Relaxed structures from a DFT study of Mn on Si's site at the 90° Shockley partial in Si (Fd-3m)

They can include metastable forms and reference structures, such as a clean host or a free molecule. Learned potentials proposed many of the starting structures, and made any amorphous part.

The defect in the dipole's cell (MnSi575, charge -1, net moment 4 μB), relaxed in r2SCAN:
576
Lattice="18.8602 -18.9094 0.0129 21.0645 18.9094 -0.0214 0 0 15.3992" pbc="T T T"
Si 19.631 -16.151 0.017
Si 21.82 -15.347 0.018
Si 15.049 -13.024 0.01
Si 21.734 -12.989 0.012
Si 17.273 -12.217 0.014
Si 23.92 -12.157 0.011
Si 10.545 -9.874 0.016
Si 17.255 -9.849 0.01
Si 23.903 -9.814 0.007
Si 19.483 -9.057 0.009
Si 19.524 -6.695 0.009
Si 26.144 -6.685 0
Si 8.259 -5.883 0.009
Si 15.071 -5.901 0.004
Si 21.755 -5.901 0.006
Si 28.357 -5.911 0.022
Si 34.831 -3.674 0.005
Si 28.432 -3.56 0.033
Si 15.173 -3.534 0.002
Si 21.871 -3.541 0.005
Si 3.679 -2.754 0.019
Si 17.448 -2.76 0.003
Si 17.746 -0.41 0.011
Si 1.079 0.396 0.029
Si 33.959 2.648 -0.007
Si 20.26 2.743 0.004
Si 7.336 2.792 0
Si 13.741 2.892 0.015
Si 22.508 3.542 0.004
Si 29.296 3.475 0.042
Si 36.175 3.515 -0.005
Si 15.951 3.602 0.005
Si 16.013 5.937 0.008
Si 22.615 5.901 0.003
Si 29.335 5.856 0.038
Si 31.593 6.632 0
Si 18.225 6.703 0.002
Si 24.858 6.681 0.006
Si 18.249 9.048 0.005
Si 24.89 9.048 0.003
Si 11.642 9.064 -0.011
Si 13.847 9.828 0.024
Si 20.455 9.846 -0.002
Si 27.124 9.837 0.014
Si 20.423 12.201 -0.003
Si 27.101 12.21 0.001
Si 16.031 12.911 -0.001
Si 22.63 12.996 -0.005
Si 22.537 15.354 -0.007
Si 18.111 16.131 -0.009
Si 3.345 -0.396 0.08
Si 7.629 0.429 0.07
Si 13.825 12.161 0.056
Si 30.635 -2.777 0.162
Si 13.349 0.61 0.262
Si 31.239 -0.545 0.794
Si 11.135 0.616 1.254
Si 33.404 -0.633 1.745
Si 11.723 -3.426 1.804
Si 10.575 2.867 1.758
Si 16.302 -16.156 1.932
Si 18.506 -15.352 1.939
Si 18.413 -12.994 1.935
Si 25.021 -12.957 1.921
Si 13.885 -12.268 1.935
Si 20.621 -12.2 1.934
Si 13.888 -9.873 1.928
Si 20.596 -9.844 1.931
Si 27.188 -9.815 1.905
Si 16.129 -9.069 1.937
Si 29.406 -9.09 1.925
Si 9.428 -9.043 1.942
Si 22.805 -9.041 1.932
Si 29.409 -6.769 1.932
Si 16.169 -6.692 1.939
Si 22.841 -6.691 1.93
Si 9.436 -6.638 1.929
Si 18.417 -5.911 1.935
Si 25.057 -5.904 1.924
Si 11.688 -5.826 1.868
Si 25.157 -3.552 1.925
Si 4.833 -3.529 1.948
Si 18.528 -3.546 1.937
Si 33.775 -2.928 1.948
Si 20.781 -2.754 1.926
Si 14.061 -2.704 1.906
Si 21.06 -0.402 1.909
Si 27.642 -0.422 1.887
Si 23.335 0.389 1.858
Si 37.7 0.394 1.907
Si 23.616 2.741 1.92
Si 4.07 2.763 1.932
Si 16.965 2.751 1.934
Si 32.712 3.358 1.923
Si 19.191 3.54 1.931
Si 25.903 3.494 1.918
Si 6.222 3.61 1.904
Si 12.709 3.729 1.92
Si 32.71 5.78 1.918
Si 19.296 5.895 1.928
Si 25.981 5.873 1.923
Si 12.732 6.036 1.929
Si 14.947 6.737 1.933
Si 21.518 6.695 1.926
Si 8.339 6.771 1.861
Si 28.257 9.047 1.944
Si 14.952 9.064 1.944
Si 21.554 9.055 1.926
Si 17.157 9.832 1.933
Si 23.778 9.849 1.925
Si 17.125 12.17 1.936
Si 23.755 12.213 1.923
Si 19.311 12.985 1.924
Si 25.977 13.015 1.926
Si 19.216 15.336 1.917
Si 21.398 16.143 1.917
Si 21.075 18.501 1.923
Si 31.6 -6 2.02
Si 27.374 -2.778 1.953
Si 7.058 -2.704 1.956
Si 14.531 -0.376 2.007
Si 4.477 0.416 2
Si 16.75 0.397 1.958
Si 30.36 2.642 2.016
Si 28.236 6.655 1.969
Si 31.585 -3.671 2.084
Si 6.79 -0.337 2.106
Si 29.829 0.334 2.386
Si 11.235 -0.342 3.462
Si 34.303 0.333 3.718
Si 9.464 3.685 3.694
Si 26.09 -9.066 3.838
Si 12.774 -9.037 3.845
Si 26.099 -6.738 3.849
Si 12.794 -6.636 3.823
Si 21.859 -3.55 3.849
Si 24.086 -2.757 3.845
Si 10.662 -2.649 3.752
Si 24.305 -0.402 3.823
Si 36.596 -0.42 3.803
Si 1.097 0.404 3.845
Si 26.525 0.369 3.774
Si 33.98 2.696 3.826
Si 13.682 2.78 3.826
Si 22.516 3.539 3.843
Si 36.202 3.525 3.834
Si 22.624 5.904 3.846
Si 9.447 6.01 3.763
Si 24.868 6.688 3.842
Si 24.906 9.065 3.845
Si 20.415 12.192 3.848
Si 27.143 12.264 3.848
Si 22.62 12.987 3.846
Si 22.521 15.344 3.841
Si 18.118 16.139 3.845
Si 19.635 -16.147 3.866
Si 21.823 -15.343 3.868
Si 15.058 -13.017 3.856
Si 21.728 -12.992 3.86
Si 17.282 -12.218 3.86
Si 23.921 -12.193 3.856
Si 10.545 -9.876 3.861
Si 17.261 -9.853 3.857
Si 23.89 -9.85 3.854
Si 19.486 -9.063 3.856
Si 19.525 -6.702 3.855
Si 28.314 -6.033 3.853
Si 15.057 -5.874 3.862
Si 21.75 -5.905 3.854
Si 8.323 -5.802 3.863
Si 28.339 -3.724 3.864
Si 34.834 -3.635 3.894
Si 15.133 -3.497 3.867
Si 8.312 -3.387 3.853
Si 3.655 -2.761 3.863
Si 17.428 -2.747 3.864
Si 3.331 -0.401 3.869
Si 17.727 -0.397 3.917
Si 13.433 0.423 3.9
Si 19.999 0.391 3.866
Si 20.269 2.743 3.853
Si 26.984 2.702 3.875
Si 7.29 2.894 3.856
Si 15.899 3.549 3.855
Si 29.347 5.829 3.913
Si 15.99 5.901 3.857
Si 31.603 6.628 3.851
Si 18.207 6.678 3.852
Si 11.64 6.774 3.851
Si 18.24 9.026 3.853
Si 11.638 9.094 3.857
Si 13.857 9.815 3.877
Si 20.445 9.835 3.851
Si 27.143 9.876 3.856
Si 13.844 12.138 3.907
Si 16.029 12.937 3.871
Si 30.472 -2.857 4.024
Si 29.319 3.431 3.967
Si 7.702 0.605 4.122
Si 29.89 -0.615 4.575
Si 9.906 0.608 5.122
Si 27.68 -0.612 5.542
Si 10.442 2.852 5.626
Si 11.714 -3.436 5.738
Si 33.429 -0.437 5.727
Si 37.712 0.394 5.719
Si 8.353 6.75 5.713
Si 16.293 -16.159 5.788
Si 18.5 -15.359 5.793
Si 18.407 -13 5.789
Si 25.018 -12.943 5.795
Si 13.935 -12.212 5.783
Si 20.616 -12.209 5.788
Si 20.586 -9.854 5.785
Si 13.913 -9.836 5.769
Si 27.194 -9.826 5.759
Si 16.149 -9.052 5.781
Si 22.794 -9.061 5.779
Si 29.4 -9.063 5.793
Si 9.428 -9.049 5.787
Si 16.183 -6.685 5.777
Si 22.82 -6.715 5.781
Si 29.4 -6.741 5.801
Si 9.435 -6.647 5.784
Si 31.607 -6.003 5.841
Si 18.428 -5.909 5.78
Si 25.03 -5.943 5.775
Si 11.683 -5.834 5.762
Si 25.093 -3.609 5.778
Si 4.817 -3.542 5.779
Si 18.539 -3.55 5.778
Si 27.3 -2.897 5.77
Si 20.789 -2.754 5.777
Si 33.712 -2.803 5.786
Si 7.029 -2.706 5.77
Si 14.023 -2.699 5.817
Si 21.064 -0.404 5.786
Si 4.315 0.41 5.822
Si 16.595 0.402 5.845
Si 23.299 0.404 5.765
Si 16.951 2.745 5.783
Si 4.071 2.774 5.782
Si 23.594 2.754 5.776
Si 19.185 3.53 5.774
Si 25.867 3.531 5.773
Si 32.855 3.502 5.786
Si 6.229 3.631 5.8
Si 12.655 3.582 5.753
Si 12.7 5.928 5.761
Si 19.293 5.888 5.775
Si 25.966 5.898 5.775
Si 32.778 5.876 5.773
Si 14.914 6.69 5.782
Si 21.518 6.687 5.771
Si 28.22 6.677 5.802
Si 14.938 9.028 5.796
Si 21.553 9.047 5.772
Si 28.252 9.06 5.783
Si 17.148 9.803 5.779
Si 23.777 9.838 5.77
Si 17.129 12.142 5.778
Si 23.75 12.203 5.767
Si 19.31 12.982 5.773
Si 25.968 13.006 5.768
Si 19.224 15.339 5.769
Si 21.409 16.146 5.769
Si 21.112 18.51 5.751
Si 31.583 -3.68 5.891
Si 6.525 -0.371 5.882
Si 14.271 -0.337 5.946
Si 30.628 2.684 5.88
Si 31.246 0.375 6.174
Si 9.813 -0.373 7.308
Si 26.746 0.34 7.536
Si 10.411 -2.681 7.595
Si 24.439 -0.406 7.637
Si 34.514 0.36 7.624
Si 9.46 3.677 7.586
Si 9.438 6 7.64
Si 19.632 -16.15 7.722
Si 21.821 -15.348 7.72
Si 15.063 -13.004 7.716
Si 21.733 -12.991 7.714
Si 17.285 -12.207 7.717
Si 23.918 -12.16 7.712
Si 10.547 -9.868 7.715
Si 17.26 -9.842 7.712
Si 23.898 -9.819 7.708
Si 12.783 -9.056 7.697
Si 19.486 -9.055 7.711
Si 26.106 -9.036 7.685
Si 12.816 -6.67 7.674
Si 19.522 -6.694 7.711
Si 26.132 -6.696 7.7
Si 8.26 -5.881 7.708
Si 15.073 -5.9 7.705
Si 21.751 -5.903 7.708
Si 28.346 -5.929 7.722
Si 28.393 -3.583 7.729
Si 34.817 -3.643 7.684
Si 8.187 -3.508 7.697
Si 15.174 -3.533 7.704
Si 21.859 -3.543 7.708
Si 3.681 -2.752 7.721
Si 17.45 -2.76 7.705
Si 24.093 -2.751 7.701
Si 17.747 -0.41 7.714
Si 36.726 -0.415 7.669
Si 1.085 0.398 7.737
Si 19.988 0.392 7.698
Si 20.256 2.742 7.703
Si 27.012 2.701 7.66
Si 34.005 2.697 7.719
Si 7.335 2.792 7.7
Si 13.741 2.892 7.715
Si 29.322 3.447 7.728
Si 22.501 3.542 7.7
Si 36.215 3.539 7.707
Si 15.951 3.601 7.706
Si 29.35 5.843 7.71
Si 16.013 5.936 7.709
Si 22.612 5.902 7.7
Si 31.604 6.639 7.699
Si 11.643 6.741 7.682
Si 18.226 6.698 7.701
Si 24.853 6.684 7.7
Si 18.251 9.041 7.703
Si 11.643 9.064 7.69
Si 24.888 9.051 7.699
Si 13.851 9.819 7.721
Si 20.456 9.845 7.698
Si 27.12 9.847 7.704
Si 20.425 12.201 7.697
Si 27.099 12.218 7.696
Si 16.027 12.931 7.688
Si 22.632 12.996 7.695
Si 22.54 15.354 7.694
Si 18.11 16.129 7.69
Si 3.349 -0.394 7.784
Si 7.629 0.43 7.77
Si 13.832 12.15 7.752
Si 30.609 -2.856 7.852
Si 13.351 0.609 7.962
Si 31.155 -0.61 8.342
Si 11.135 0.615 8.953
Si 33.343 -0.618 9.387
Si 11.723 -3.426 9.505
Si 10.575 2.866 9.458
Si 18.509 -15.351 9.648
Si 18.413 -12.994 9.641
Si 25.021 -12.957 9.622
Si 13.886 -12.265 9.639
Si 20.622 -12.2 9.638
Si 13.889 -9.87 9.63
Si 20.596 -9.844 9.633
Si 27.187 -9.816 9.607
Si 16.129 -9.068 9.639
Si 29.405 -9.092 9.626
Si 9.429 -9.041 9.641
Si 22.805 -9.041 9.634
Si 29.405 -6.772 9.634
Si 16.169 -6.691 9.641
Si 22.841 -6.69 9.632
Si 9.436 -6.637 9.629
Si 18.418 -5.91 9.638
Si 25.056 -5.904 9.625
Si 11.689 -5.825 9.568
Si 25.154 -3.552 9.626
Si 4.834 -3.53 9.649
Si 18.527 -3.546 9.641
Si 33.759 -2.912 9.626
Si 20.781 -2.753 9.633
Si 14.062 -2.704 9.607
Si 21.061 -0.402 9.62
Si 27.603 -0.419 9.563
Si 23.336 0.39 9.576
Si 37.701 0.393 9.625
Si 23.61 2.743 9.612
Si 4.071 2.762 9.635
Si 16.965 2.751 9.636
Si 32.717 3.369 9.637
Si 19.192 3.539 9.632
Si 25.893 3.501 9.602
Si 6.222 3.61 9.605
Si 12.709 3.728 9.62
Si 32.711 5.788 9.623
Si 19.296 5.894 9.628
Si 25.977 5.879 9.612
Si 12.732 6.036 9.63
Si 14.947 6.736 9.634
Si 21.519 6.695 9.626
Si 28.23 6.666 9.635
Si 8.339 6.77 9.562
Si 14.952 9.064 9.646
Si 21.555 9.054 9.626
Si 28.255 9.054 9.623
Si 17.157 9.831 9.624
Si 23.778 9.848 9.624
Si 17.125 12.169 9.62
Si 23.755 12.213 9.623
Si 19.311 12.983 9.622
Si 25.978 13.014 9.625
Si 19.216 15.335 9.615
Si 21.399 16.142 9.616
Si 21.076 18.5 9.629
Si 16.306 -16.157 9.65
Si 31.603 -6.022 9.713
Si 27.371 -2.777 9.656
Si 7.059 -2.704 9.656
Si 14.533 -0.376 9.709
Si 4.48 0.416 9.703
Si 16.751 0.397 9.661
Si 30.356 2.668 9.713
Si 31.588 -3.702 9.779
Si 6.793 -0.338 9.807
Si 29.791 0.358 9.938
Si 11.235 -0.343 11.162
Si 34.216 0.282 11.439
Si 9.465 3.684 11.394
Si 26.094 -9.057 11.539
Si 12.772 -9.038 11.546
Si 26.11 -6.726 11.549
Si 12.793 -6.637 11.524
Si 10.662 -2.65 11.453
Si 24.343 -0.398 11.533
Si 36.547 -0.428 11.492
Si 1.099 0.403 11.549
Si 26.576 0.376 11.496
Si 13.683 2.781 11.526
Si 22.52 3.539 11.543
Si 36.17 3.504 11.542
Si 22.625 5.903 11.546
Si 9.447 6.009 11.463
Si 24.87 6.688 11.541
Si 18.239 9.029 11.549
Si 24.907 9.063 11.543
Si 20.414 12.19 11.548
Si 27.144 12.258 11.545
Si 22.62 12.985 11.546
Si 22.519 15.342 11.541
Si 18.113 16.138 11.538
Si 19.639 -16.148 11.571
Si 21.825 -15.342 11.57
Si 15.044 -13.034 11.562
Si 21.731 -12.99 11.562
Si 17.27 -12.227 11.563
Si 23.924 -12.189 11.557
Si 10.544 -9.877 11.562
Si 17.256 -9.859 11.559
Si 23.895 -9.844 11.555
Si 19.483 -9.065 11.558
Si 19.527 -6.703 11.557
Si 28.324 -6.011 11.554
Si 15.055 -5.875 11.563
Si 21.753 -5.903 11.556
Si 8.323 -5.803 11.563
Si 28.376 -3.696 11.562
Si 34.838 -3.655 11.563
Si 15.132 -3.497 11.569
Si 21.868 -3.547 11.554
Si 8.312 -3.388 11.554
Si 3.654 -2.764 11.564
Si 24.099 -2.751 11.551
Si 17.427 -2.747 11.566
Si 3.332 -0.404 11.57
Si 17.729 -0.397 11.622
Si 13.432 0.423 11.6
Si 20.002 0.392 11.574
Si 20.271 2.744 11.553
Si 26.965 2.723 11.557
Si 33.94 2.657 11.551
Si 7.291 2.894 11.556
Si 29.262 3.501 11.625
Si 15.9 3.55 11.556
Si 15.99 5.902 11.558
Si 29.324 5.871 11.581
Si 31.593 6.627 11.553
Si 18.207 6.68 11.551
Si 11.64 6.773 11.551
Si 11.637 9.093 11.558
Si 13.855 9.817 11.579
Si 20.445 9.834 11.55
Si 27.146 9.868 11.551
Si 13.839 12.14 11.614
Si 16.03 12.924 11.552
Si 30.515 -2.828 11.697
Si 7.704 0.604 11.823
Si 30.101 -0.52 12.108
Si 9.907 0.608 12.823
Si 27.847 -0.568 13.224
Si 10.442 2.852 13.326
Si 11.713 -3.437 13.438
Si 33.329 -0.593 13.427
Si 37.687 0.382 13.406
Si 8.353 6.75 13.413
Si 21.096 18.507 13.444
Si 16.282 -16.169 13.486
Si 18.491 -15.363 13.492
Si 18.404 -13.004 13.489
Si 25.02 -12.943 13.495
Si 13.903 -12.24 13.483
Si 20.615 -12.208 13.488
Si 13.9 -9.855 13.469
Si 20.59 -9.851 13.485
Si 27.194 -9.826 13.459
Si 9.426 -9.05 13.489
Si 16.138 -9.063 13.48
Si 22.8 -9.051 13.479
Si 29.398 -9.062 13.492
Si 16.179 -6.692 13.477
Si 22.835 -6.702 13.48
Si 29.399 -6.74 13.501
Si 9.434 -6.648 13.485
Si 31.596 -5.986 13.545
Si 18.426 -5.912 13.479
Si 25.049 -5.92 13.475
Si 11.682 -5.835 13.462
Si 18.54 -3.552 13.478
Si 25.141 -3.579 13.476
Si 4.818 -3.548 13.48
Si 33.753 -2.885 13.483
Si 20.792 -2.754 13.478
Si 27.359 -2.846 13.469
Si 7.028 -2.708 13.47
Si 14.021 -2.698 13.517
Si 21.081 -0.404 13.489
Si 4.316 0.409 13.521
Si 16.592 0.403 13.544
Si 23.324 0.401 13.472
Si 16.953 2.746 13.483
Si 30.425 2.687 13.521
Si 4.074 2.773 13.482
Si 23.598 2.753 13.477
Si 32.74 3.426 13.482
Si 19.188 3.534 13.475
Si 25.866 3.532 13.477
Si 6.231 3.631 13.499
Si 12.656 3.583 13.453
Si 32.743 5.824 13.476
Si 12.7 5.928 13.461
Si 19.294 5.892 13.475
Si 25.965 5.899 13.477
Si 14.913 6.693 13.483
Si 21.521 6.686 13.472
Si 28.219 6.677 13.507
Si 14.935 9.033 13.499
Si 21.554 9.047 13.473
Si 28.25 9.058 13.485
Si 17.147 9.805 13.476
Si 23.779 9.836 13.471
Si 17.126 12.143 13.473
Si 23.75 12.2 13.468
Si 19.307 12.981 13.471
Si 25.97 12.998 13.469
Si 19.217 15.337 13.467
Si 21.402 16.145 13.467
Si 31.585 -3.66 13.595
Si 6.525 -0.373 13.582
Si 14.268 -0.337 13.645
Mn 31.201 0.449 13.976
Si 9.813 -0.373 15.008
Si 26.826 0.341 15.229
Si 10.41 -2.682 15.295
Si 24.49 -0.403 15.336
Si 34.459 0.304 15.286
Si 9.461 3.677 15.286
Si 9.439 6 15.339
Si 12.78 -9.06 15.396
Si 26.111 -9.027 15.384
Si 12.815 -6.673 15.373
Si 8.186 -3.509 15.397
Si 24.11 -2.745 15.394
Si 36.699 -0.416 15.357
Si 19.987 0.393 15.391
Si 27.012 2.708 15.372
Si 11.643 6.741 15.381
